Simulation summary

When MgTaN2 in R-3m is calculated with r2SCAN meta-GGA, the bulk modulus B0 is 236 GPa.
When SrPt3Cu2 in P6/mmm is calculated with DFT (PBEsol), the modulus of rigidity is 70 GPa and the modulus of elasticity in tension is 183 GPa.
When La2HfSe5 in Pnma is calculated with the study of doping limits (r²SCAN, against HSE06's band edges), the lowest Fermi level attainable by p-type doping, referenced to the VBM is -0.12 eV and the n-type doping limit below the CBM is -0.38 eV.
When Ba2Mg2Al15 in R-3m is calculated with r2SCAN meta-GGA, the mass density is 3.17 g/cm3, the ΔE vs. competing phases is 30 meV atom⁻¹, the cohesive energy per atom is 3.35 eV per atom and the DOS at the Fermi level is 0.36 per eV per atom.